Hf0.75Zr0.25O2:Ca (Pca2₁, 3.12% cation-site substitution, 1.56% of O sites vacant for charge balance) (stress-free, one quasi-random Hf23Zr8CaO63 cell) was studied in DFT-LDA (remark: not checked against measurements), where its a lattice parameter equals 5.193 Å, its lattice constant b equals 4.990 Å and its cell length c equals 5.025 Å.

the 8-formula-unit CaTiO3 perovskite supercell with 1 Na substituted for Ca and 1 Ta for Ti (one quasi-random cell, stress-free, space group P1) was studied in r2SCAN+rVV10 (remark: not checked against measurements), where its mean bond distance around Ca equals 2.462 Å, its minimum bond length around Ca equals 2.318 Å, its Ca effective coordination number equals 7.7, its Δr_max(Ca) from the ideal site equals 0.31 Å, its mean bond distance around Na equals 2.513 Å and its minimum bond length around Na equals 2.314 Å.

Within ωB97X-D3(BJ), the reactant complex of the gas-phase oxidative addition Ir(EtCp)(CO) + CH3CH2I → Ir(C2H5)(EtCp)I(CO) (triplet) is found to have a relative entropy at 298 K and 1 bar (vs. separated reactants) of -165.8 J/(mol K), a Hirshfeld fragment charge (first reactant) of -0.11 e and a net spin population on the first reactant fragment of 1.76.

Within r2SCAN meta-GGA, an O atom (bonded to 4 In; 3.40 Å from the defect) at an O vacancy holding one H (charge +1; as H on metal; the missing O was bonded to 4 In; nearest metals In at 2.0 Å, In at 2.3 Å, In at 2.4 Å, In at 2.5 Å and In at 3.3 Å) in amorphous In-Ga oxide (In:Ga = 2:1) (remark: not checked against measurements; a learned potential made the glass; includes a lasting rearrangement of the glass; without the cell's charged background, about 0.2 eV higher per unit of positive charge; with the core hole its sign may differ) is found to have an initial-state O 1s core-level binding energy shift relative to the O average in the defect-free film of 0.01 eV and an O 1s binding energy shift without final-state effects, relative to the same atom in the absence of the defect of 0.11 eV.

Within r2SCAN+rVV10, the TiN/Al0.67Sc0.33N/TiN stack in short circuit ((0001)-oriented wurtzite film, Ti-terminated (111) electrodes) (8 cation planes thick, ordered alloy with zigzag chains of the rarer cation, rock-salt TiN strained to fit the film, abrupt single-domain model, polarized from bottom to top, with one N vacancy in the layer of cation plane 7 from the bottom, one per 55 Å², neutral cell, planes counted from the interface that the polarization points away from) (remark: not checked against measurements; the electrode is strained by up to 5.6%) is found to have a local density of states at the Fermi energy in cation plane 1 of 0.049 per eV per cation, a local density of states at the Fermi energy in cation plane 2 of 0.0073 per eV per cation, a local density of states at the Fermi energy in cation plane 3 of 0.00075 per eV per cation, a local density of states at the Fermi energy in cation plane 4 of 0.00013 per eV per cation, a local density of states at the Fermi energy in cation plane 5 of 0.00017 per eV per cation and a local density of states at the Fermi energy in cation plane 6 of 0.0014 per eV per cation.

wurtzite AlN co-doped with Zn (8.33% of cation sites) and Hf (8.33% of cation sites) ((0001) film at +3% biaxial strain, one quasi-random Al40Zn4Hf4N48 cell, uniform polarization reversal through the layered hexagonal structure) was studied in DFT (PBEsol) (remark: the same calculation in r2SCAN+rVV10 missed its lab check; real films switch at far lower fields), where its ideal coercive field from the steepest point of the switching energy profile, forward equals 15.6 MV/cm and its intrinsic E_c from the steepest slope of the path (backward) equals 15.9 MV/cm.

Within r2SCAN meta-GGA, an O atom (bonded to 2 In, 1 Ga and 1 Zn at 1.90 to 2.31 Å) in amorphous In-Ga-Zn-O (In:Ga:Zn = 3:2:1) (defect-free, quenched sample 8) (remark: such values missed their lab check; a learned potential made the glass; the sign means little, as η is near 1) is found to have an oxygen-17 quadrupolar coupling C_Q of -2.00 MHz and a η_Q of 0.93.

Within rev-vdW-DF2, SiCl4/NbSi2(10-12) (Si termination, CH3 precoverage 6.5 nm⁻²) (1.53 nm² cell) (remark: this method missed its lab check on clean surfaces; the surface itself rearranges; may include a further rebuilding of the surface) is found to have an adsorption energy E_ads (negative = bound) of -0.36 eV and an adsorption energy difference from the bare surface (positive if weaker) of 0.04 eV.

a lone Ni adatom on stepped Ir(111) at the B step (triangular microfacet) was studied in DFT (PBEsol), where its ΔE(terrace → step foot) equals -0.780 eV.

A Ga atom (neighbours O at 1.81, 1.82 and 1.87 Å; H at 1.67 Å; nearest metal Ga at 3.01 Å; 1.67 Å from the defect) at interstitial H (charge -1; as H on metal; nearest metals Ga at 1.7 Å, In at 1.8 Å, Ga at 2.7 Å, In at 3.1 Å and Ga at 3.3 Å) in amorphous oxide of In and Ga in the atomic ratio 1:1 was studied in HSE06 on r2SCAN geometries (remark: such values missed their lab check; a learned potential made the glass; usually not the lowest form at this charge; includes a lasting rearrangement of the glass), where its ⁷¹Ga C_Q equals 30.7 MHz and its η_Q equals 0.79.

Sn on Ga's site with added H near the interface of amorphous SiO2 on β-Ga2O3(-201) (2.6 Å into the β-Ga2O3 from interface 1) was studied in r2SCAN meta-GGA (remark: one site in one model; not checked against measurements), where its binding energy (positive if bound) relative to interstitial H 5.2 Å into the β-Ga2O3 (Fermi level at the VBM of β-Ga2O3) equals -0.36 eV and its binding energy (positive if bound) relative to interstitial H 5.2 Å into the β-Ga2O3 (Fermi level at mid-gap of β-Ga2O3) equals -0.36 eV.

Within r2SCAN-D4//ωB97X-D3(BJ), the gas-phase protolysis Pt(CH2CHCH2)2 + CH3CH2OH → Pt(CH2CHCH2)(CH3CH2O) + CH3CHCH2 (remark: the same calculation in ωB97M-V missed its lab check on transition metals' reaction enthalpies) is found to have a ΔH of reaction at 298 K of 51.6 kJ/mol.